## rhodium (111) surface, bare before adsorption, with 16.1 × 10¹⁴ F atoms/cm² adsorbed, removal of one surface atom as RhF3(g), 0.75 nm² surface cell
RPBE//r²SCAN+rVV10 results
remark: not checked against measurements; a rebuilt layer, which a real surface needn't reach; an upper bound; r2SCAN+rVV10's magnetism here may be an artefact
energy of removal at the most favourable site found, using surface ligands where any are needed: 1.56 eV

## surface reaction CH₃CH(CH₃)NC(CH)NCH(CH₃)CH₃_ads → CH₃CH(CH₃)NC(C)NCH(CH₃)CH₃_ads + H_ads on CoSi₂(110), Co/Si termination
harmonic transition-state theory on RPBE//rev-vdW-DF2 results
base-10 logarithm of the forward reaction rate constant in s⁻¹ at 200 °C: 9.5
base-10 logarithm of the forward reaction rate constant in s⁻¹ at 300 °C: 10.2
base-10 logarithm of the forward reaction rate constant in s⁻¹ at 400 °C: 10.7
log10 kb (s⁻¹ per site, unit coverages) at 300 °C: 9.3

## low quartz (SiO₂), Os_Si center, charge -1, spin 3/2, about C2 symmetry, nucleus: O with 2 Si at 1.61 Å, 4.44 Å from the atom with the most spin, mean of 2 alike
HSE06 results
¹⁷O A-tensor eigenvalue of smallest magnitude: -0.11 MHz
principal component of A(¹⁷O) with the second-largest magnitude: -0.13 MHz
largest-magnitude principal value of the ¹⁷O hyperfine tensor: -0.57 MHz
core-polarization contribution to the ¹⁷O isotropic hyperfine coupling constant: 0.03 MHz

## hexagonal Co (space group P6₃/mmc), Pᵢ center, ferromagnetic host, most favorable position, phosphorus adjacent to 8 cobalt atoms, supplied by PH₃ giving off H₂
PBEsol on rescaled RPBE geometries results
remark: not checked against measurements
E_sol (no ZPE): 1.89 eV
energy of solution E_sol corrected for zero-point vibrations using RPBE frequencies: 1.73 eV

## Ge-I, C_Ge-v_Ge pair, at the measured lattice, charge -2, C3v symmetry, local vibrational mode: the only one, 2-fold degenerate
r2SCAN results
fractional contribution of the defect's carbon atom to the kinetic energy of the mode: 0.93
kinetic energy fraction of the mode localised on the largest contributor of the 3 Ge neighbours at 1.98 Å from the defect C: 0.02
2nd highest kinetic energy distribution (KED) fraction among the 3 germanium atoms 1.98 Å from the defect's carbon: 0.02
kinetic energy fraction of the mode localised on the 3rd largest contributor of the 3 Ge neighbours at 1.98 Å from the defect C: 0.02

## initially clean Si(100)-p(2×2) (asymmetric dimers) with 13.5 H/nm² added, recoil ejection of H from the surface, outermost H atom with 1 H-Si bond to the surface, recoil along the outward surface normal, 1.18 nm² cell, 0 K
r2SCAN results
remark: this method missed its lab check on differences between elements' cohesive energies
ΔE for removal of neutral H to infinity (all atoms frozen): 3.83 eV

## amorphous Zn2SiO4, reaction Zn-O + HCl → Zn-Cl + H-O of one molecule with one Zn-O bond, at one 2 Å bond picked as typical, with the attacked Zn bonded to 5 O, and the leaving O to 4 Zn at angles of 87°, 119° and 126° to the bond, in the product
r²SCAN+rVV10 results
remark: a learned potential made the glass; other bonds change too; the molecule falls apart with no barrier
Bader effective charge of the Zn being attacked: 1.29 e
AIM charge on the departing oxygen atom: -1.28 e
Bader charge of the chlorine from the molecule: -0.65 e
Bader charge of the transferred hydrogen: 0.62 e

## a-HfO₂ (6.7 F/nm²), surface F atom (bonded to Hf; 1.8 Å below the adsorbate-free surface's top heavy atom) beside intact adsorbed ZnEt2, surface coverage 0.84 nm⁻²
HSE06 ΔSCF on r²SCAN+rVV10 geometries results
remark: its lab check passed, but had no case like this; one small patch, and a learned potential made the glass; the surface is metastable, as it has a lower form; a bond of the surface opens
binding energy Eb of the fluorine 1s level with respect to the vacuum level of the surface without adsorbates (calibrated to one measured line): 690.20 eV

## adsorbate-free wurtzite-structure ZnO(101̄0), ordered monolayer of the carboxylic acid C11H5F17O2 (R-COOH → RCOO* + H*, R = 1H,1H,2H,2H-perfluorodecyl, H* on a surface anion), coverage 2.98 molecules nm⁻², 1 per surface cell
rev-vdW-DF2 results
number of gauche defects in the tails: 0 per cell
number of adsorbate–surface bonds averaged over the molecules: 2 per molecule
bond length ⟨r(O_mol–Zn_surf)⟩: 2.01 Å

## substrate-free HfO₂ film 6 cation layers thick, cut parallel to the (1̄11) plane of the monoclinic P21/c crystal, 2 H₂O adsorbed per face, 2 Y for Hf and 1 O vacancy per 44 Å² cell, dopants in the outermost cation layer
LDA on r²SCAN+rVV10 geometries results
remark: not checked against measurements; includes a lasting rearrangement of the host
doping reaction energy (reactant: bixbyite Y₂O₃, by-product: monoclinic HfO₂): -0.164 eV per Y

## alpha-Al₂O₃ (space group R3̄c), C_Al-Zr_Al pair, charge -1, spin 1/2, about C1 symmetry, nucleus: O with 3 Al at 1.77 to 1.88 Å, 2.45 Å from the atom with the most spin
r²SCAN on HSE06 geometries results
remark: this charge is never the stable one
oxygen-17 quadrupole coupling constant (QCC): 3.13 MHz
local spin population from Voronoi analysis: 0.030 electrons

## zinc-blende GaAs (space group F-43m), O on As's site, net spin 1 μB at charge 0 and 0 μB at charge -1
HISS results
remark: one charge is never the lowest (negative U); one vibration describes it poorly; from an extrapolated curve; such values missed their lab check
Huang–Rhys factor in charge state 0, starting from the geometry of charge state -1: 70

## reaction of gaseous Cu(iPr-amd) with Al(C₂H₅)₃ to give Cu(C₂H₅) and Al(iPr-amd)(C₂H₅)₂, iPr-amd: N,N'-diisopropylacetamidinate
collision theory for hard spheres 5 Å across results
remark: not checked against measurements; no saddle was found, and the real rate may be far lower
decadic logarithm of an upper limit on the reaction rate constant in cm³ per molecule per second at 100 °C in the high-pressure limit: -9.6
decadic logarithm of an upper limit on the reaction rate constant in cm³ per molecule per second at 200 °C in the high-pressure limit: -9.5
decadic logarithm of an upper limit on the reaction rate constant in cm³ per molecule per second at 300 °C in the high-pressure limit: -9.5
decadic logarithm of an upper limit on the reaction rate constant in cm³ per molecule per second at 400 °C in the high-pressure limit: -9.5

## a free-standing (001) film of 6 cation layers cut from α-PbO2-type (Pbcn) GeO2, indexed on a 4.3 × 5.3 × 4.8 Å cell, 2×1 cell, with 2 H2O taken up on each face per 46 Å² cell
one-shot HSE06 on r²SCAN+rVV10 orbitals and geometries results
remark: this method missed its lab check; sensitive to the arrangement of H; the k-mesh can miss a band edge
ionisation energy from the bulk band edge (mean of both faces): 8.46 eV

## surface reaction CCHCHCHCHC_ads → CCHCHCCHC_ads + H_ads on RuAl(110), Al/Ru termination
rev-vdW-DF2 results
remark: this method missed its lab check
reaction barrier measured from the adsorbed reactant: 0.74 eV

## MoSi2 (space group I4/mmm), S migration by the interstitial mechanism, in the fastest direction, within the (001) plane, under 1 bar each of H2S and H2, as if the solution stayed dilute and no compound formed
r²SCAN + harmonic transition-state theory results
remark: not checked against measurements
log10 P (permeability in atoms/m/s, T = 100 °C): -85.2
log10 P (permeability in atoms/m/s, T = 400 °C): -38.5
log10 P (permeability in atoms/m/s, T = 800 °C): -16.7

## gas-phase dissociative ionization e⁻ + Sn(iPr)(NMe2)2 → Sn(iPr)(NMe2) + NMe2⁺ (rearranged) + 2 e⁻
B2GP-PLYP-D3(BJ)//ωB97X-D3(BJ) results
remark: not checked against measurements
thermochemical threshold Eth(0 K): 6.82 eV

## free-standing ZrO₂ slab (parent phase: polar orthorhombic Pca21, orientation: (101), cation layers: 8), polar axis ∥ c, double-sided NH₃ adsorption at 1 per 37 Å² per face
r²SCAN on r²SCAN+rVV10 geometries results
remark: not checked against measurements; includes the effect of the field from its faces' net charge; the bare film is only metastable; it may have no barrier to the lower form; only metastable
adsorption energy per NH₃ relative to the bare film (negative if favorable): -1.453 eV

## iridium (100) surface, bare before adsorption, with 6.8 × 10¹⁴ Br atoms/cm² adsorbed, reaction Br(g) → Br(surface), 1.18 nm² surface cell
RPBE//r²SCAN+rVV10 results
remark: r2SCAN+rVV10 missed its lab check
coverage-averaged reaction energy, 0 → this coverage: -2.50 eV

## amorphous phase of In-Ga-Zn-O with 1:2:1 cation stoichiometry, O atom (bonded to 1 In and 2 Ga at 1.86 to 2.14 Å), defect-free, melt-quenched sample 6
LAK on r²SCAN geometries results
remark: such values missed their lab check; a learned potential made the glass
C_Q(¹⁷O): 5.04 MHz

## cubic Al (space group Fm3̄m), Re on Al's site at the 1/2⟨110⟩ 60° dislocation, Burgers vector b = 1/2⟨110⟩, ξ = ⟨110⟩, glide on (111), linear defect density of 1 per 8.5 Å
PBEsol results
remark: the same calculation in r2SCAN missed its lab check
defect–dislocation binding energy, positive for attraction: 0.13 eV

## amorphous In-Ga oxide (In:Ga = 3:1), Ga atom (bonded to 5 O; 3.44 Å from the defect) at interstitial H (charge -1; as a hydroxyl; nearest metals Ga at 2.3 Å, Ga at 2.4 Å, In at 2.8 Å, In at 3.0 Å and In at 3.1 Å)
r2SCAN results
remark: not checked against measurements; a learned potential made the glass; it may ionize in a larger cell; metals trap two of the electrons, and in HSE06 such forms are almost never as stable as charge +1; without the cell's charged background, about 0.2 eV higher per unit of positive charge; with the core hole its sign may differ
ΔEB(Ga 1s, initial state) with respect to the pristine-film Ga average: 0.22 eV
change in the atom's initial-state Ga 1s binding energy on introducing the defect: -0.02 eV

## bare bixbyite-type In₂O₃(111), ligand transfer O* + SOF2 → O-SOF* + F*, which hands F to a top In atom (originally bonded to 5 O), 1.78 nm² surface cell
r²SCAN+rVV10 results
TS Bader partial charge on the reacting In atom: 2.00 e
TS Bader partial charge on the reacting O atom: -1.21 e
TS Bader partial charge on the reacting S atom: 2.36 e
TS Bader partial charge on the reacting F atom: -0.70 e

## cubic NiSi₂ (space group Fm3̄m), C1 (fluorite) structure, fully relaxed tensile deformation in the [100] direction
r2SCAN results
remark: past the first instability in r2SCAN
transverse strain ε_[010] under an applied tensile strain of 70%: -11.3 %